Calculations on tin substituting for gallium complexed with a hydrogen interstitial defect (Sn$_\text{Ga}$–H$_\text{i}$) in gallium nitride (net spin 0 μB at charge +2 and 1 μB at charge +1, in a metastable form at charge +2) with r²SCAN (remark: one charge is never the lowest (negative U); the pair isn't bound at some charges; such energies were too low in their lab check) yield an E$_{opt}$ (vertical), electron photoionization to the conduction band from charge +1 of 1.95 eV and an E$_{em}$ for hole capture at q = +1 (vertical, if radiative) of 0.42 eV.
Calculations on the etch step (*O)SiF3 + HCl(g) → *OH + SiClF3(g) (HCl breaking the last Si-O back bond; once the site has reacted with 2 HF) on α-quartz SiO2(10-10) with 7.6 vicinal silanols per nm² (1.31 nm² cell) with transition-state theory on rev-vdW-DF2//r²SCAN+rVV10 (remark: r2SCAN+rVV10 missed its lab check on barriers; a higher saddle may lie on the way) yield a log10 of the rate of passage through the TS in s⁻¹ per free site from the gas-phase reactant at 1 Torr and 25 °C of -16.4, a log10 of the rate of passage through the TS in s⁻¹ per free site from the gas-phase reactant at 1 Torr and 250 °C of -8.6, a log10 of the rate of passage through the TS in s⁻¹ per free site from the gas-phase reactant at 1 Torr and 600 °C of -4.4, a log10 of the rate constant in s⁻¹ for passage from the adsorbed state through the TS at 25 °C of -12.1, a log10 of the rate constant in s⁻¹ for passage from the adsorbed state through the TS at 250 °C of -1.9 and a log10 of the rate constant in s⁻¹ for passage from the adsorbed state through the TS at 600 °C of 3.6.
With LAK on r²SCAN geometries, we obtain for an O atom (bonded to 2 In and 1 Ga; to 1 In and 1 Ga without the defect; 3.42 Å from the defect) at an O vacancy (charge 0; the missing O was bonded to 1 In and 2 Ga; nearest metals In at 1.6 Å, Ga at 1.7 Å, Ga at 2.2 Å, Zn at 3.4 Å and Zn at 3.5 Å) in amorphous InGaZnO_x (In/Ga/Zn molar ratio 2/1/1) (remark: such values missed their lab check; a learned potential made the glass) an oxygen-17 quadrupolar coupling C_Q of 3.41 MHz.
With r²SCAN+rVV10, we obtain for the reaction Si-O + CH3OH → Si-OCH3 + H-O of one molecule with one Si-O bond in H-free amorphous silicon oxycarbide with 9 at.% C (Si$_{42}$C$_{10}$O$_{64}$ model) (at one 1.63 Å bond picked as typical, with the attacked Si bonded to 4 O, and the leaving O to 2 Si at an angle of 134° to the bond) (remark: the glass is a bond-switching model) a zero-point vibrational energy correction for the pre-reactive complex with respect to the separated molecule and glass of 0.06 eV, a zero-point energy correction to the transition-state energy relative to the free gas and the empty glass of -0.01 eV and a change in zero-point energy on reaction (from the free molecule and the empty glass) of 0.10 eV.
Calculations on lead substituting for zinc (Pb$_\text{Zn}$) in zinc blende ZnS (in its lowest form at each charge) with HSE06 (remark: not checked against measurements) yield a diagonal component of the isotropic elastic dipole tensor, P$_{11}$ = P$_{22}$ = P$_{33}$ (charge state 0, positive for lattice expansion) of 11.3 eV.
Calculations on Al on Si's site next to interstitial Ni in diamond cubic Si (space group Fd-3m) (net spin 1 μB at charge 0 and 0 μB at charge -1) with r²SCAN yield a total mass-weighted distortion ΔQ (0/-1) of 3.01 amu^½ Å and a largest single-atom relaxation between charge states 0 and -1 of 0.37 Å.
Calculations on SiH$_4$(a) → SiH$_3$(a) + H(a) on Si-terminated Mo$_3$Si(110) predosed to a coverage of 17.7 F atoms/nm² (1.35 nm² cell) with optB88-vdW//rev-vdW-DF2 (remark: the same calculation in rev-vdW-DF2 missed its lab check on clean surfaces' barriers; the surface itself rearranges; it may split as it lands; the barrier may be too high, as the path starts above the reactants' lowest state; the layer rearranges into a higher form than its reference, and a lower one may exist) yield an E$_{TS}$ − E$_{IS}$, with the adsorbed reactant as initial state of 2.27 eV.
With PBEsol on HSE06 geometries, we obtain for Ge on La's site in hexagonal La2O3 (space group P-3m1) (charge 0, spin 1/2, about C3v symmetry, nucleus: La with 7 O at 2.38 to 2.76 Å, 5.22 Å from the atom with the most spin, mean of 3 alike) (remark: this charge is never the stable one) an integrated spin magnetization in the atom's Voronoi volume of 0.001 electrons.
Calculations on mercury substituting for tin (Hg$_\text{Sn}$) in cassiterite (tin dioxide) (in its lowest form at each charge) with HSE06 (remark: the supercell may bias an open shell's anisotropy; it may have changed its form; not checked against measurements) yield an ε(0/-1) − E$_{VBM}$ at +2% biaxial (001) strain of 1.381 eV.
With LAK on r²SCAN geometries, we obtain for a Zn atom (bonded to 5 O; 2.96 Å from the defect) at interstitial H (charge +1; as a hydroxyl; nearest metals Ga at 2.3 Å, In at 2.5 Å, Ga at 2.8 Å, In at 2.9 Å and Zn at 3.0 Å) in amorphous InGaZnO_x (In/Ga/Zn molar ratio 5/1/3) (remark: such values missed their lab check; a learned potential made the glass; includes a lasting rearrangement of the glass) a ⁶⁷Zn NQCC (C_Q) of -22.5 MHz.
Calculations on a single Mo adatom at a B step (with a triangular microfacet) of fcc Co(111) with RPBE (remark: the same calculation in r2SCAN+rVV10 missed its lab check on barriers; the adatom is metastable, as it's lower once it enters or rearranges the surface; functionals disagree on its spin) yield an upper-terrace surface diffusion activation energy, hop mechanism of 0.331 eV, a hopping activation energy along the base of the step of 0.048 eV, a step-descent barrier by hopping, from the upper step edge of 0.781 eV, an additional step-edge barrier for hopping down, taken as descent saddle energy minus terrace saddle energy of 0.639 eV, a push-out barrier for step descent, from the upper edge of 0.097 eV and an Ehrlich–Schwoebel barrier for exchange (step-descent saddle energy minus terrace saddle energy) of -0.044 eV.
Calculations on a Si dangling bond (backed by two Si and one Ge, a model of the Pb1 centre) near the interface of SiO$_2$ on Si$_{0.75}$Ge$_{0.25}$(001) coherently strained to Si (1.0 Å into the Si0.75Ge0.25 from interface 1, total charge 0, reaction: Si-H → bare Si + H on a nearby anion) with HISS (remark: one path at one site in one model; the same calculation in HSE06 missed its lab check) yield a forward activation energy of 2.91 eV, a reverse barrier of 0.25 eV and an E$_{FS}$ − E$_{IS}$ of 2.66 eV.
With r²SCAN + one-dimensional multiphonon theory with HSE06 coupling, we obtain for a carbon interstitial complexed with an oxygen interstitial defect (C$_\text{i}$–O$_\text{i}$) in 4H-silicon carbide (net spin 0 μB at charge +2 and 1 μB at charge +1) (remark: such values missed their lab check badly, and real capture can be far faster) a direct multiphonon-emission cross section for valence-band hole capture at room temperature, q = +1 of 4.4e-19 cm².
With LAK on r²SCAN geometries, we obtain for an O atom (bonded to 2 In and 2 Ga at 1.87 to 2.33 Å) in amorphous In-Ga oxide (In:Ga = 2:1) (defect-free, quenched sample 4) (remark: such values missed their lab check; a learned potential made the glass) an oxygen-17 quadrupolar coupling C_Q of -2.55 MHz.
Calculations on an unsupported (011) nanosheet comprising 8 cationic layers of orthorhombic Pca21-HfO$_2$ (polar axis c, with 1 × (O replaced by NH) on each face per 37 Å² cell) with r²SCAN+rVV10 (remark: not checked against measurements; the bare film is only metastable; it may have no barrier to the lower form; sensitive to the arrangement of H; only metastable) yield an ionisation energy minus that of the adsorbate-free film (taken from the bulk valence band edge, mean of both sides) of -0.15 eV.
With r²SCAN+rVV10, we obtain for EtSH adsorbed on fluorinated anatase TiO2(001), with 4.7 terminal F per nm² (coverage 0.78 per nm², intact) (remark: the real surface's reconstruction is left out) an adsorbate charge state from Bader charge analysis (net charge, electron gain negative) of 0.19 e and an adsorption-induced vacuum level shift of -0.89 eV.